DFT results

formula; symmetry; case; method; strain energy [meV atom⁻¹]; uniaxial stress σ (positive in tension) [GPa]
Co2NiSi6; I4/mmm; +2% uniaxial strain along [100]; GFN1-xTB (tight binding); 1.954; 2.307
CdCu2; P63/mmc; uniaxial strain ε = -2% along [11-20]; PET-OMat-S (machine-learned potential); 1.501; -1.684